Simulation summary

HSE06 run on Th(C2O4)2·2H2O (space group C2/c), (011) surface, ending in 4 O over O, from the bulk band edges finished: E_vac − E_VBM = 8.5 eV
r²SCAN run on TiAuIn intermetallic (space group F-43m), (100) face, Au-terminated, with TiIn beneath finished: electron work function = 4.4 eV
r²SCAN run on Bi3TaO7 (bismuth tantalum oxide) (space group C2221), (001) face, Bi2O3-terminated, with O beneath and, on the other side, O-terminated, with O and BiTa beneath finished: surface energy γ̄ (mean of top and bottom surfaces) = 0.54 J/m^2, average of the principal surface stresses (mean of both faces, tension positive) = 0.2 N/m
r²SCAN run on MgPtNbO6 (magnesium platinum niobium oxide) (space group P42nm), (110) face, terminated by 3 O, with Mg2Pt2Nb2O6 beneath finished: electron work function = 6.9 eV
r2SCAN+rVV10 with HSE06 band edges run on SrCa2Te3 (strontium calcium telluride) (space group Immm), Li(Ca), growth conditions most conducive to defect formation (remark: further charges may be stable) finished: charge-state +1 formation energy (EF at the VB maximum) = 1.72 eV, charge-state 0 formation energy (EF at the VB maximum) = 1.04 eV, charge-state -1 formation energy (EF at the VB maximum) = 1.24 eV
r²SCAN run on Ba2Mn3Sb2O2 (space group I4/mmm), neutral Va(Ba), Ba-rich regime finished: E_f (unrelaxed) = 4.30 eV, total magnetic moment change ΔM = 0.0 μB
r²SCAN run on CaLaPdZn (space group Amm2), (001) surface, ending in La over Pd finished: electron work function = 2.6 eV
r2SCAN+rVV10 run on C12H24INaO6 (space group R-3), (01-12) surface, ending in 2 H (out of H3C) over H (out of H2C2O), C, C (out of HC), H and NaO2I, from the bulk band edges finished: EA = 0.0 eV
r²SCAN run on Ce2PtIn8 (space group P4/mmm), dilute Si solute (remark: it replaces In; with a chemical potential of -0.26 eV for the replaced atom) finished: heat of solution ΔH_sol from the pure element = 0.50 eV
r2SCAN+rVV10 run on C10H8CoN6O4S2 (space group P-1) finished: calculated energy band gap = 0.9 eV
r2SCAN+rVV10 with HSE06 band edges run on rock salt strontium telluride, Va(Te), growth conditions most conducive to defect formation (remark: further charges may be stable) finished: formation energy (EF = Eg/2) = -0.23 eV
r2SCAN+U run on Na2MnGeO4(010) surface (space group Pc), NaMnO-terminated, with O, O and Ge beneath, from the bulk band edges finished: E_vac − E_VBM = 4.8 eV